First-principles data

According to diffusion Monte Carlo on cohesion (with LDA's fixed nodes, against r2SCAN+rVV10), orthorhombic Sb(AsF₆)(OH)Cl₃ (Pnma) has a DMC correction to E_coh of -0.08 eV per atom. At the diffusion Monte Carlo on cohesion (with LDA's fixed nodes, against r2SCAN) level, rhombohedral Rb₂Sr(CO₃)₂ (R3̄m) shows a DMC correction to E_coh of -0.05 eV per atom. According to diffusion Monte Carlo on cohesion (with LDA's fixed nodes, against r2SCAN), Na2CN2 (C2/m) has a DMC correction to E_coh of -0.01 eV per atom. At the diffusion Monte Carlo on cohesion (with LDA's fixed nodes, against r2SCAN) level, monoclinic Na₅Ca₂Al(PO₄)₄ (Cc) shows a DMC correction to E_coh of 0.02 eV per atom. According to diffusion Monte Carlo on cohesion (with LDA's fixed nodes, against r2SCAN), mullite-type Al₅O₆(BO₃) has a DMC correction to E_coh of -0.01 eV per atom. According to diffusion Monte Carlo on cohesion (with LDA's fixed nodes, against r2SCAN), hexagonal KLiBeF₄ (P6₃) has a DMC correction to E_coh of 0.00 eV per atom. At the diffusion Monte Carlo on cohesion (with LDA's fixed nodes, against r2SCAN) level, orthorhombic AlTeI (Pnnm) shows a DMC correction to E_coh of 0.09 eV per atom. At the diffusion Monte Carlo on cohesion (with LDA's fixed nodes, against r2SCAN) level, rhombohedral Ba₂Sr(PO₄)₂ (R3̄m) shows a DMC correction to E_coh of -0.06 eV per atom. According to diffusion Monte Carlo on cohesion (with LDA's fixed nodes, against r2SCAN), rhombohedral Li₄SrP₂ (R3̄m) has a DMC correction to E_coh of -0.01 eV per atom. According to diffusion Monte Carlo on cohesion (with LDA's fixed nodes, against r2SCAN+rVV10), monoclinic C₅H₁₀N₂F₂ (C2/c) has a DMC correction to E_coh of 0.00 eV per atom. At the diffusion Monte Carlo on cohesion (with LDA's fixed nodes, against r2SCAN+rVV10) level, antiperovskite Ca₃SbN shows a DMC correction to E_coh of -0.34 eV per atom. At the diffusion Monte Carlo on cohesion (with LDA's fixed nodes, against r2SCAN) level, SrAl2O4 (P21) shows a DMC correction to E_coh of 0.03 eV per atom.